DFT results

The reaction Si-O + H2 → Si-H + H-O of one molecule with one Si-O bond in organosilicate glass (SiCOH) in porous form (methyl:Si = 2:3, cell formula Si27C18O45H54) (product of attack on a representative 1.61 Å Si–O bond, attacked Si initially coordinated by 4 O, leaving O by 2 Si at 143° to that bond) was studied in r²SCAN+rVV10 (remark: the glass is a bond-switching model), where its Si(attacked)–O(leaving) distance equals 3.01 Å, its internuclear distance r between the target silicon and the molecule's hydrogen atom that attacks it equals 1.46 Å, its distance between the molecule's attacking and transferred hydrogen atoms equals 2.65 Å and its distance between the leaving-group oxygen and the transferring hydrogen equals 0.96 Å.
The reaction Si-O + HF → Si-F + H-O of one molecule with one Si-O bond in amorphous-phase SiO2 (in the product structure for one 1.63 Å bond of the attacked SiO4 unit, selected for low transition-state energy, the leaving O bridging 2 Si at an angle of 125°) was studied in r²SCAN+rVV10 (remark: a learned potential made the glass), where its Si(attacked)–O(leaving) distance equals 3.57 Å, its Si–F_mol distance at the attacked Si equals 1.59 Å, its distance d(F–H) between the molecule's F and the H being transferred equals 1.81 Å and its distance between the leaving-group oxygen and the transferring hydrogen equals 0.96 Å.